According to r2SCAN meta-GGA, Fe2IrGa in P4/mmm has a resistivity–mean free path product along the worst axis of 13.9 ×10⁻¹⁶ Ω m² and a current spin polarization of 19 %. At the r2SCAN meta-GGA level, BaNi2Sn in R-3m shows a resistivity–mean free path product along the worst axis of 103 ×10⁻¹⁶ Ω m². At the r2SCAN meta-GGA level, Sr2NiRhSn4 in Amm2 shows a resistivity–mean free path product along the worst axis of 24.3 ×10⁻¹⁶ Ω m². According to r2SCAN meta-GGA, Sc4Ru3Pt in R-3m has a resistivity–mean free path product along the worst axis of 9.98 ×10⁻¹⁶ Ω m². At the r2SCAN meta-GGA level, YNi2B in P6222 shows a resistivity–mean free path product along the worst axis of 46.4 ×10⁻¹⁶ Ω m². At the r2SCAN meta-GGA level, C14 TiMn2 shows a resistivity–mean free path product along the worst axis of 42.4 ×10⁻¹⁶ Ω m². According to r2SCAN meta-GGA, MgHf2In3 in Cmmm has a resistivity–mean free path product along the worst axis of 22.5 ×10⁻¹⁶ Ω m². According to r2SCAN+rVV10, TaSe4At in P-1 has a resistivity–mean free path product along the worst axis of 324 ×10⁻¹⁶ Ω m². At the r2SCAN meta-GGA level, Pd5B in Cm shows a resistivity–mean free path product along the worst axis of 17.0 ×10⁻¹⁶ Ω m². According to r2SCAN meta-GGA, Sr2RuIrIn4 in Amm2 has a resistivity–mean free path product along the worst axis of 47.9 ×10⁻¹⁶ Ω m². According to r2SCAN meta-GGA, CaPd2Sb in R-3m has a resistivity–mean free path product along the worst axis of 32.4 ×10⁻¹⁶ Ω m². According to r2SCAN meta-GGA, V2Rh3Ir3 in P-6m2 has a resistivity–mean free path product along the worst axis of 13.1 ×10⁻¹⁶ Ω m².